## Cs2RbK3At6 (Cm)
DFT-PBEsol results
bulk modulus: 10 GPa

## VRh (#221)
DFT-r2SCAN results
remark: without LO-TO splitting
highest zone-center phonon: 183 cm-1

## Lu$_2$GaAl$_2$N$_5$ (#119)
PET-OMAD-S+D3(BJ) (machine-learned potential) results
formation energy: -1.22 eV/atom

## AgInGa$_4$Te$_2$S$_2$Se$_4$ (#3)
optB88-vdW results
formation energy: -0.49 eV/atom